First-principles data

Ru was studied in r²SCAN, where its N(E) within ~0.2 eV of E$_F$ equals 0.762 states/eV per atom and its average Fermi velocity equals 7.166 10⁵ m/s.

MoTi$_4$GeSi$_2$ (space group Imm2, orthorhombic) was studied in LDA, where its N(E) within ~0.2 eV of E$_F$ equals 0.641 states/eV per atom.

Within OFR2, Al$_2$InC (space group P6$_3$/mmc, hexagonal) (at 2 GPa) is found to have a N(E) within ~0.2 eV of E$_F$ of 0.130 states/eV per atom.

Within rev-vdW-DF2, WTa$_6$Si (space group Pm$\bar{3}$, cubic) is found to have a N(E) within ~0.2 eV of E$_F$ of 0.787 states/eV per atom.

Co2AlPb2 (space group P-3m1) was studied in HSE06, where its N(E) within ~0.2 eV of E$_F$ equals 0.464 states/eV per atom, its C$_{11}$ equals 152.5 GPa, its C$_{12}$ equals 60.75 GPa, its C$_{13}$ equals 35.02 GPa, its C$_{33}$ equals 33.55 GPa and its C$_{44}$ equals 0.09 GPa.

Within r²SCAN, GaAlCr$_5$Mo (space group Pmm2, orthorhombic) is found to have a N(E) within ~0.2 eV of E$_F$ of 0.656 states/eV per atom.

Within LDA, Nb$_2$Ta$_2$Ti$_2$C$_3$ (space group C2/m, monoclinic) is found to have a N(E) within ~0.2 eV of E$_F$ of 0.598 states/eV per atom.

Within PBEsol, Ru$_4$AgIr$_2$ (space group Imm2, orthorhombic) (on the lattice of Ni2AgRu4) is found to have a N(E) within ~0.2 eV of E$_F$ of 0.878 states/eV per atom.

Cd$_3$Cu$_2$Mn$_3$ (space group Immm, orthorhombic) was studied in LDA, where its N(E) within ~0.2 eV of E$_F$ equals 0.782 states/eV per atom, its spin polarization near the Fermi level equals -53.84 % and its highest spin moment of any atom equals 3.656 μB.

Within LDA, Al$_4$Ag$_2$PtIr (space group P4mm, tetragonal) (+1.5% uniaxial strain along [100]) is found to have a N(E) within ~0.2 eV of E$_F$ of 0.317 states/eV per atom.

Within BEEF-vdW, In$_3$Te$_4$ (space group R$\bar{3}$m, rhombohedral) (+6.75% shear strain between [11-20] and [0001]) is found to have a N(E) within ~0.2 eV of E$_F$ of 0.213 states/eV per atom.

Within LDA, Ga$_4$Pd$_3$CoSr$_2$ (space group P$\bar{4}$m2, tetragonal) is found to have a N(E) within ~0.2 eV of E$_F$ of 0.561 states/eV per atom and a highest spin moment of any atom of 0.000 μB.